Task: estimate the DFT-HSE06 result for Ta2O5 (Pmmn).
Answer: theoretical band gap 3.85 eV
In experiments on Ta2O5 (phase not stated), the band gap is 4.0 eV (approximate).